At the PBE+D3(BJ) level, the neutral S vacancy (site 1 of 3) in tantalum palladium sulfide (Ta2PdS6) in #12 (27-atom host supercell, chemical potentials taken from the elemental phases) shows a formation energy of 2.10 eV.
According to DFT (LDA), the AgInSSe (11-20) surface in #160 (d_slab = 3.8 Å) (remark: doubtful: it includes the strain energy of another functional's geometry) has a surface energy of 0.47 J/m².
According to DFT (r2SCAN), the ordered Ba0.1Sr0.1Ca0.8 (110) surface in #83 (d_slab = 6.2 Å) (remark: doubtful) has a density of states within about 0.2 eV of the Fermi level of 1.291 states/eV per atom.
At the DFT-PBEsol level, Pb replacing Cu in potassium copper antimonide (K5CuSb2) in #166 (+1.2% biaxial strain in the (0001) plane (indexed on the ordered cell), 25% Pb doping) shows a lattice constant a of 5.961 Å, a lattice constant c of 28.06 Å, a mean distance from the doped site to its 2 nearest neighbours of 2.944 Å and a change in volume per atom of 0.956 %.
At the DFT (r2SCAN) level, Ac in Fm-3m shows a volume of 46.3 Å³ per atom.
According to BLYP, indium nitride (InN) in #216 has a highest zone-centre vibration of the computed cell of 515.4 cm⁻¹.
At the DFT (r2SCAN) level, the cubic ZrN (001) surface (d_slab = 6.8 Å) shows a surface energy of 1.56 J/m².
According to SCAN, the PbSnSTe (11-20) surface in #160 (d_slab = 8.6 Å) (remark: doubtful: it includes the strain energy of another functional's geometry) has a surface energy of 0.21 J/m².
According to DFT (r2SCAN), the (110) surface of Sr-Ag compound SrAg2 in #74 (d_slab = 10.1 Å) has a density of states within about 0.2 eV of the Fermi level of 0.410 states/eV per atom.
At the DFT-PBEsol level, the (110) surface of monoclinic NaOH in P21/m (9.4 Å film) shows a distance between the film's outermost nuclei of 9.598 Å and a shortest distance between two atoms of 0.973 Å.
At the rev-vdW-DF2 level, the fcc Ag (001) surface (d_slab = 14.2 Å) shows a work function of 4.59 eV. In experiments on it, the work function is 4.64 eV (fcc, single crystal, (001) face).
At the PET-MAD-S 1.6 (machine-learned potential) level, Mg3SbAs in #12 shows a volume of 23.7 Å³ per atom.
According to r2SCAN+rVV10, HfZrSiN4 in #24 (remark: doubtful: it includes the strain energy of another functional's geometry) has a formation energy of -1.69 eV per atom.
According to DFT (LDA), rutile TiO2 in P42/mnm has a calculated band gap of 1.78 eV. Measurements on TiO2 (P42/mnm) find a band gap of 3.0 eV (rutile, bulk).
At the WC level, a (0001) film of TaGe2 (about 9 Å thick) shows a density of states within about 0.2 eV of the Fermi level of 0.795 states/eV per atom.
According to DFT-PBEsol, the hexagonal NiSe (10-10) surface (d_slab = 9.5 Å) has a surface energy of 0.64 J/m².
According to DFT-PBE, the (100) surface of cobalt nickel silicide (Co2NiSi6) in #139 (d_slab = 7.6 Å) has a work function of 4.98 eV.
At the DFT-PBEsol level, the Cd2PCl (11-20) surface in #160 (d_slab = 8.6 Å) shows a surface energy of 0.22 J/m².
According to r2SCAN+rVV10, Br replacing Te (site 3 of 8) in zirconium molybdenum telluride (ZrMo3Te8) in #6 (substituted fraction x = 1/16) (remark: doubtful: it includes the strain energy of another functional's geometry) has a substitution energy of -0.65 eV.
At the DFT-PBEsol level, titanium silicide (TiSi) in #65 (remark: doubtful) shows a mean Fermi velocity of 4.550 10⁵ m/s.
According to vdW-DF-cx, I substituting for Se (site 1 of 2) in HfSeS in P-3m1 (1 in 16) (remark: doubtful: it includes the strain energy of another functional's geometry) has a substitution energy of 0.27 eV.
At the DFT-PBEsol level, Be9MgGa2 in P-62m shows a density of states within about 0.4 eV of the Fermi level of 0.176 states/eV per atom and a highest zone-centre vibration of the computed cell of 561.6 cm⁻¹.
At the DFT (r2SCAN) level, the diamond cubic Si (111) surface in #227 (hydrogen-terminated film, 15.8 Å thick) (remark: doubtful: it includes the strain energy of another functional's geometry) shows a surface energy relative to the bulk and H2 molecules of 0.127 J/m².
At the MACE-MPA-0 (machine-learned potential) level, the neutral Ta vacancy (site 2 of 2) in tantalum titanium carbide (Ta3TiC4) in #123 (32-atom host supercell, chemical potentials taken from the elemental phases) shows a formation energy of 4.66 eV.